Computed values

[HSE06 on r²SCAN geometries] a-InGaO (In:Ga = 1:5), O atom (bonded to 1 In and 2 Ga; 3.34 Å from the defect) at an O vacancy (charge +2; the missing O was bonded to 3 Ga; nearest metals Ga at 1.9 Å, Ga at 2.2 Å, Ga at 2.8 Å, Ga at 3.0 Å and Ga at 3.3 Å) (remark: such values missed their lab check; a learned potential made the glass; includes a lasting rearrangement of the glass; the sign means little, as η is near 1): C_Q(¹⁷O) = -3.94 MHz
[LAK on r²SCAN geometries] amorphous In-Ga-Zn oxide (In:Ga:Zn = 1:1:2), O atom (bonded to 1 In and 2 Zn at 1.94 to 2.09 Å), defect-free, quenched sample 7 (remark: such values missed their lab check; a learned potential made the glass; the sign means little, as η is near 1): C_Q(¹⁷O) = 4.04 MHz
[LAK on r²SCAN geometries] amorphous indium gallium zinc oxide with an atomic ratio of In:Ga:Zn = 2:3:1, O atom (bonded to 1 Ga and 2 Zn; to 1 Ga and 3 Zn without the defect; 3.34 Å from the defect) at an O vacancy (charge +2; the missing O was bonded to 1 In and 2 Ga; nearest metals Ga at 2.4 Å, In at 2.5 Å, Ga at 3.4 Å, In at 3.4 Å and Ga at 3.4 Å) (remark: such values missed their lab check; a learned potential made the glass; includes a lasting rearrangement of the glass): C_Q(¹⁷O) = 4.80 MHz
[r²SCAN] a-InZnO (In:Zn = 1:2), O atom (bonded to 2 In and 2 Zn; 3.32 Å from the defect) at an O vacancy (charge +2; the missing O was bonded to 1 In and 3 Zn; nearest metals Zn at 2.3 Å, In at 2.4 Å, Zn at 2.8 Å, Zn at 2.9 Å and Zn at 3.0 Å) (remark: such values missed their lab check; a learned potential made the glass): C_Q(¹⁷O) = 1.55 MHz, EFG asymmetry parameter η = 0.29
[HSE06 on r²SCAN geometries] a-InGaO (In:Ga = 1:2), O atom (bonded to 3 Ga; 2.58 Å from the defect) at an O vacancy holding two H (charge 0; as two H on metals; the missing O was bonded to 2 Ga; nearest metals Ga at 1.7 Å, Ga at 1.9 Å, Ga at 2.6 Å, In at 3.4 Å and In at 3.5 Å) (remark: such values missed their lab check; a learned potential made the glass; includes a lasting rearrangement of the glass): C_Q(¹⁷O) = 4.88 MHz
[LAK on r²SCAN geometries] amorphous In-Ga-Zn oxide (In:Ga:Zn = 10:1:1), O atom (of a hydroxyl; neighbours In at 2.17 Å (which has 6 O), Ga at 2.28 Å (6 O), In at 2.35 Å (5 O); H at 0.979 Å; 0.98 Å from the defect) at interstitial H (charge -1; as a hydroxyl; nearest metals In at 2.5 Å, In at 2.7 Å, In at 2.8 Å, Ga at 2.8 Å and Ga at 2.9 Å) (remark: such values missed their lab check; a learned potential made the glass; it may ionize in a larger cell; metals trap two of the electrons, and in HSE06 such forms are almost never as stable as charge +1): C_Q(¹⁷O) = -5.77 MHz, EFG asymmetry parameter η = 0.68
[r²SCAN with semicore states] Ga₂O₃ with an amorphous structure, O atom (bonded to 3 Ga at 1.83 to 2.16 Å), quenched sample no. 6, free of defects (remark: such values missed their lab check; a learned potential made the glass): C_Q(¹⁷O) = 4.48 MHz
[r²SCAN with semicore states] a-GaZnO (Ga:Zn = 5:1), O atom (bonded to 3 Ga at 1.79 to 1.93 Å), quenched sample no. 6, free of defects (remark: such values missed their lab check; a learned potential made the glass): C_Q(¹⁷O) = 4.62 MHz
[r²SCAN] amorphous indium gallium zinc oxide with an atomic ratio of In:Ga:Zn = 3:2:1, O atom (bonded to 2 In and 2 Zn; to 3 In and 1 Zn without the defect; 2.80 Å from the defect) at interstitial H (charge -1; as a hydroxyl; nearest metals Ga at 2.3 Å, Zn at 2.6 Å, In at 2.7 Å, Ga at 2.7 Å and Ga at 3.0 Å) (remark: such values missed their lab check; a learned potential made the glass; it may ionize in a larger cell; metals trap two of the electrons, and in HSE06 such forms are almost never as stable as charge +1): C_Q(¹⁷O) = 2.76 MHz, EFG asymmetry parameter η = 0.45
[r²SCAN] a-InZnO (In:Zn = 1:1), O atom (bonded to 2 In and 2 Zn; 3.13 Å from the defect) at an O vacancy (charge 0; the missing O was bonded to 3 In; nearest metals In at 2.0 Å, In at 2.3 Å, In at 2.6 Å, Zn at 3.2 Å and Zn at 3.3 Å) (remark: such values missed their lab check; a learned potential made the glass; it may ionize in a larger cell): C_Q(¹⁷O) = 2.65 MHz, EFG asymmetry parameter η = 0.48
[r²SCAN with semicore states] amorphous In-Ga-Zn oxide (In:Ga:Zn = 2:1:3), O atom (bonded to 1 In, 1 Ga and 1 Zn at 1.85 to 2.10 Å), defect-free, quenched sample 7 (remark: such values missed their lab check; a learned potential made the glass): C_Q(¹⁷O) = 4.13 MHz
[r²SCAN with semicore states] amorphous In-Ga oxide (In:Ga = 2:1), O atom (bonded to 4 In at 2.15 to 2.36 Å), defect-free, quenched sample 4 (remark: such values missed their lab check; a learned potential made the glass): C_Q(¹⁷O) = 2.63 MHz
[LAK on r²SCAN geometries] amorphous In-Ga oxide (In:Ga = 3:1), O atom (bonded to 3 In; 2.67 Å from the defect) at an O vacancy with one H 2.6 Å away (charge -1; as H on metal; the missing O was bonded to 3 In; the metals nearest to the vacant site are In at 1.6 Å, In at 2.2 Å, In at 2.5 Å, In at 2.8 Å and Ga at 3.0 Å) (remark: such values missed their lab check; a learned potential made the glass; it may ionize in a larger cell; metals trap two of the electrons, and in HSE06 such forms are almost never as stable as charge +1): C_Q(¹⁷O) = 4.58 MHz
[r²SCAN] a-GaZnO (Ga:Zn = 1:5), O atom (bonded to 4 Zn; 3.15 Å from the defect) at an O vacancy (charge 0; the missing O was bonded to 5 Zn; nearest metals Zn at 1.9 Å, Zn at 2.0 Å, Zn at 2.1 Å, Zn at 2.4 Å and Zn at 2.6 Å) (remark: such values missed their lab check; a learned potential made the glass): C_Q(¹⁷O) = -1.13 MHz, EFG asymmetry parameter η = 0.75
[LAK on r²SCAN geometries] amorphous In-Zn oxide (In:Zn = 1:3), O atom (bonded to 4 Zn; 2.48 Å from the defect) at two interstitial H from a split H2 (charge 0; as one H on metal and a hydroxyl; the metals nearest to either H are Zn at 1.6 Å, Zn at 2.3 Å, Zn at 2.4 Å, Zn at 2.4 Å and Zn at 2.6 Å) (remark: such values missed their lab check; a learned potential made the glass): C_Q(¹⁷O) = -1.05 MHz
[r²SCAN] amorphous indium gallium zinc oxide with an atomic ratio of In:Ga:Zn = 1:2:1, O atom (bonded to 2 In and 2 Ga; 2.72 Å from the defect) at an O vacancy (charge 0; the missing O was bonded to 1 In and 2 Ga; nearest metals Ga at 1.6 Å, In at 1.9 Å, Ga at 2.4 Å, Zn at 2.8 Å and In at 3.6 Å) (remark: such values missed their lab check; a learned potential made the glass): C_Q(¹⁷O) = -2.02 MHz, EFG asymmetry parameter η = 0.68
[LAK on r²SCAN geometries] In₂O₃ with an amorphous structure, O atom (bonded to 4 In at 2.07 to 2.41 Å), quenched sample no. 7, free of defects (remark: such values missed their lab check; a learned potential made the glass): C_Q(¹⁷O) = -2.81 MHz
[r²SCAN with semicore states] a-InZnO (In:Zn = 5:1), O atom (bonded to 2 In and 1 Zn at 1.96 to 2.12 Å), quenched sample no. 7, free of defects (remark: such values missed their lab check; a learned potential made the glass): C_Q(¹⁷O) = 2.76 MHz
[r²SCAN] amorphous indium gallium zinc oxide with an atomic ratio of In:Ga:Zn = 3:1:2, O atom (bonded to 3 In and 1 Zn; 3.92 Å from the defect) at an O vacancy holding two H (charge 0; as two H on metals; the missing O was bonded to 1 In and 2 Zn; nearest metals Zn at 2.0 Å, In at 2.0 Å, Zn at 2.3 Å, In at 3.2 Å and Ga at 3.5 Å) (remark: such values missed their lab check; a learned potential made the glass): C_Q(¹⁷O) = -2.84 MHz, EFG asymmetry parameter η = 0.53
[r²SCAN] amorphous indium gallium zinc oxide with an atomic ratio of In:Ga:Zn = 2:1:2, O atom (bonded to 1 In, 1 Ga and 1 Zn; to 1 In, 1 Ga and 2 Zn without the defect; 2.67 Å from the defect) at an O vacancy holding one H (charge +1; as H on metal; the missing O was bonded to 1 In, 1 Ga and 1 Zn; nearest metals Ga at 1.9 Å, Zn at 2.2 Å, Zn at 2.7 Å, In at 3.0 Å and Ga at 3.7 Å) (remark: such values missed their lab check; a learned potential made the glass; the sign means little, as η is near 1): C_Q(¹⁷O) = 4.73 MHz, EFG asymmetry parameter η = 0.96
[HSE06 on r²SCAN geometries] amorphous indium gallium zinc oxide with an atomic ratio of In:Ga:Zn = 1:4:1, O atom (bonded to 2 Ga and 1 Zn; 2.72 Å from the defect) at an O vacancy holding two H (charge +2; as one H on metal and a hydroxyl; the missing O was bonded to 3 Ga; nearest metals Ga at 1.5 Å, Zn at 2.9 Å, Ga at 3.0 Å, Ga at 3.0 Å and Ga at 3.0 Å) (remark: such values missed their lab check; a learned potential made the glass; includes a lasting rearrangement of the glass): C_Q(¹⁷O) = 4.90 MHz
[r²SCAN] a-GaZnO (Ga:Zn = 2:1), O atom (bonded to 1 Ga and 3 Zn; 3.76 Å from the defect) at interstitial H (charge +1; as a hydroxyl; nearest metals Ga at 2.3 Å, Zn at 2.6 Å, Zn at 2.6 Å, Ga at 3.1 Å and Zn at 3.1 Å) (remark: such values missed their lab check; a learned potential made the glass): C_Q(¹⁷O) = 3.89 MHz, EFG asymmetry parameter η = 0.26
[r²SCAN] amorphous indium gallium zinc oxide with an atomic ratio of In:Ga:Zn = 5:1:6, O atom (bonded to 1 In and 3 Zn; 2.73 Å from the defect) at an O vacancy (charge +2; the missing O was bonded to 4 Zn; nearest metals Zn at 2.5 Å, Zn at 2.6 Å, Zn at 2.6 Å, Zn at 2.9 Å and Zn at 3.0 Å) (remark: such values missed their lab check; a learned potential made the glass; the sign means little, as η is near 1): C_Q(¹⁷O) = -2.61 MHz, EFG asymmetry parameter η = 0.90
[HSE06 on r²SCAN geometries] amorphous indium gallium zinc oxide with an atomic ratio of In:Ga:Zn = 1:3:6, O atom (bonded to 1 In, 1 Ga and 1 Zn; 3.36 Å from the defect) at an O vacancy (charge +2; the missing O was bonded to 2 Ga and 1 Zn; nearest metals Ga at 1.6 Å, Ga at 2.0 Å, Zn at 2.4 Å, Ga at 3.3 Å and Zn at 3.3 Å) (remark: such values missed their lab check; a learned potential made the glass; includes a lasting rearrangement of the glass): C_Q(¹⁷O) = 4.30 MHz
[LAK on r²SCAN geometries] amorphous indium gallium zinc oxide with an atomic ratio of In:Ga:Zn = 3:1:1, O atom (bonded to 1 In, 1 Ga and 1 Zn at 1.88 to 2.10 Å), quenched sample no. 8, free of defects (remark: such values missed their lab check; a learned potential made the glass): C_Q(¹⁷O) = 3.08 MHz
[r²SCAN with semicore states] a-GaZnO (Ga:Zn = 1:2), O atom (bonded to 1 Ga and 2 Zn at 1.80 to 1.92 Å), quenched sample no. 3, free of defects (remark: such values missed their lab check; a learned potential made the glass): C_Q(¹⁷O) = 4.68 MHz
[LAK on r²SCAN geometries] a-InZnO (In:Zn = 2:1), O atom (bonded to 2 In and 1 Zn; 3.69 Å from the defect) at an O vacancy holding one H (charge +1; as H on metal; the missing O was bonded to 2 In and 2 Zn; nearest metals Zn at 2.2 Å, Zn at 2.3 Å, In at 2.3 Å, In at 2.6 Å and In at 3.0 Å) (remark: such values missed their lab check; a learned potential made the glass): C_Q(¹⁷O) = 4.33 MHz
[LAK on r²SCAN geometries] a-GaZnO (Ga:Zn = 1:1), O atom (bonded to 3 Ga at 1.85 to 1.87 Å), quenched sample no. 5, free of defects (remark: such values missed their lab check; a learned potential made the glass): C_Q(¹⁷O) = 5.06 MHz